Calculated properties

| crystal | symmetry | functional | result |
|---|---|---|---|
| Al2SeS2 | I41md | r2SCAN+rVV10 | lowest optical vibration at Γ 67 cm⁻¹; highest vibration at Γ, with the longitudinal shift 528 cm⁻¹; mean frequency of the polar vibrations 171 cm⁻¹ |
| Ga4MnO8 | #12 | r2SCAN | lowest optical vibration at Γ 110 cm⁻¹ |
| orthorhombic CrVO4 | Cmcm | r2SCAN+U | lowest optical vibration at Γ 168 cm⁻¹ |
| CoNiO12V4 | #5 | r2SCAN+U | lowest optical vibration at Γ 80 cm⁻¹ |
| Au2BaSe4Si | #20 | r2SCAN+rVV10 | lowest optical vibration at Γ 23 cm⁻¹; highest vibration at Γ, with the longitudinal shift 415 cm⁻¹; largest principal static permittivity 14.3 |
| monoclinic CuMnO2 | - | r2SCAN | lowest optical vibration at Γ 124 cm⁻¹ |
| CsFI2 | #123 | r2SCAN+rVV10 | lowest optical vibration at Γ -39 cm⁻¹; highest vibration at Γ, with the longitudinal shift 285 cm⁻¹ |
| WMo2O6 | P42/mnm | r2SCAN+U | lowest optical vibration at Γ 83 cm⁻¹ |
| DyFeO3 | #62 | r2SCAN+U | lowest optical vibration at Γ 80 cm⁻¹ |
| FeO | C2/c | r2SCAN+U | lowest optical vibration at Γ 148 cm⁻¹ |
| In2P4SnZn | #121 | r2SCAN+rVV10 | lowest optical vibration at Γ 75 cm⁻¹; highest vibration at Γ, with the longitudinal shift 359 cm⁻¹ |
| Li4MnNi3O16P4 | #6 | r2SCAN+U | lowest optical vibration at Γ 109 cm⁻¹ |
| CN5O2Rb | #9 | r2SCAN+rVV10 | lowest optical vibration at Γ 38 cm⁻¹; highest vibration at Γ, with the longitudinal shift 1572 cm⁻¹ |
| HgZn3Te4 | I-42m | r2SCAN+rVV10 | lowest optical vibration at Γ 37 cm⁻¹; highest vibration at Γ, with the longitudinal shift 203 cm⁻¹ |
| CaNiO6Si2 | #15 | r2SCAN+U | lowest optical vibration at Γ 112 cm⁻¹ |
| BiS3Sc | #161 | r2SCAN+rVV10 | lowest optical vibration at Γ 53 cm⁻¹; highest vibration at Γ, with the longitudinal shift 362 cm⁻¹; mean frequency of the polar vibrations 86 cm⁻¹ |
| Al2Fe3O12Si3 garnet | - | r2SCAN+U | lowest optical vibration at Γ 103 cm⁻¹ |
| Cu3MgO14V4 | #1 | r2SCAN+U | lowest optical vibration at Γ 56 cm⁻¹ |
| stibivanite-2O (O5Sb2V) | - | r2SCAN+U | lowest optical vibration at Γ 28 cm⁻¹ |
| LaMnNbO6Sr | #4 | r2SCAN | lowest optical vibration at Γ 84 cm⁻¹ |
| Ga5Ni2Y | #71 | PBEsol | lowest optical vibration at Γ 58 cm⁻¹; highest vibration at Γ, without the longitudinal shift 312 cm⁻¹; frequency of Y in step with its own copies 98.2 cm⁻¹ |
| Fe3PaO8 | Cmmm | r2SCAN+U | lowest optical vibration at Γ 101 cm⁻¹ |
| MnO6Si2Zn | #15 | r2SCAN | lowest optical vibration at Γ 103 cm⁻¹ |
| CoNi2O8P2 | #4 | r2SCAN+U | lowest optical vibration at Γ 97 cm⁻¹ |
| Mg3MnTe4 | I-42m | r2SCAN | lowest optical vibration at Γ 56 cm⁻¹ |
| Cu2Ga2S3Te | #5 | r2SCAN+rVV10 | lowest optical vibration at Γ 71 cm⁻¹; highest vibration at Γ, with the longitudinal shift 370 cm⁻¹; mean frequency of the polar vibrations 232 cm⁻¹ |
| Ca2LaO6Ru | #7 | r2SCAN | lowest optical vibration at Γ 86 cm⁻¹ |
| KCuZnTe2 | I-4m2 | r2SCAN+rVV10 | lowest optical vibration at Γ -20 cm⁻¹; highest vibration at Γ, with the longitudinal shift 195 cm⁻¹ |
| CoLi4Mn3O16P4 | #6 | r2SCAN+U | lowest optical vibration at Γ 92 cm⁻¹ |
| Na4Cu3FeO8 | R-3m | r2SCAN+U | lowest optical vibration at Γ 180 cm⁻¹ |
| β-GeSe2 | #14 | r2SCAN+D4 | lowest optical vibration at Γ 17 cm⁻¹; highest vibration at Γ, with the longitudinal shift 335 cm⁻¹; static permittivity across the layers 5.18 |
| F6MnRe | #148 | r2SCAN+U | lowest optical vibration at Γ 108 cm⁻¹ |